amorphous InGaZnO₄ cooled from the melt at 3 K/ps, O atom (neighbours Ga at 1.80 Å (which has 4 O), Zn at 1.93 Å (4 O), In at 2.21 Å (6 O)), defect-free melt-quenched model 2, after rearrangement to a lower-energy configuration, 1 eV broadening, energies calibrated against the measured peak of ZnO / LAK with a full core hole on r2SCAN geometries (remark: not checked against measurements; a learned potential made the glass) / peak cross-section of the O K-edge absorption (1st of 3 peaks) 1.06 Mb / peak cross-section of the O K-edge absorption (2nd of 3 peaks) 0.70 Mb / peak cross-section of the O K-edge absorption (3rd of 3 peaks) 0.44 Mb